Computed values

Task: estimate the PBEsol on HSE06 geometries result for $\mathrm{Sb_{La}}$ in hexagonal La$_{2}$O$_{3}$ (P-3m1) (charge -1, spin 1/2, about Cs symmetry, nucleus: La with 7 O at 2.34 to 2.77 Å, 4.03 Å from the atom with the most spin, mean of 2 alike) (remark: this charge is never the stable one; the isotropic part lacks core polarization).
Answer: ¹³⁹La isotropic hyperfine coupling constant 24.3 MHz and axial component T of the ¹³⁹La A-tensor (A∥ = a$_{iso}$ + 2T) 3.29 MHz